Formula; Case; Theory; Remark; Smallest pseudocubic lattice constant [Å]; Intermediate pseudocubic lattice constant [Å]; Longest pseudocubic axis [Å]
Sc,Ta:HfO2, orthorhombic Pbcn, 6.25% Sc + 6.25% Ta on cation sites; stress-free, one quasi-random Hf28Sc2Ta2O64 cell; r²SCAN+rVV10; not checked against measurements; 4.885; 5.196; 5.710
antipolar orthorhombic (Pbca) Hf0.5Zr0.5O2 doped with 6.25 cat.% Al, charge-compensated by oxygen vacancies on 1.56% of the O sites; clamped to the polar phase's (001) plane at -2% biaxial strain, in its own lowest orientation, one quasi-random Hf15Zr15Al2O63 cell; DFT (r2SCAN); not checked against measurements; 4.929; 5.155; 5.230